Simulation summary

When Li migration by the vacancy mechanism in Al3Sc in Pm-3m (on Al's site, paired with a vacancy of Al) is calculated with PBEsol on r²SCAN geometries (remark: the same calculation in r2SCAN missed its lab check), the activation energy of diffusion at a fixed vacancy concentration is 1.13 eV.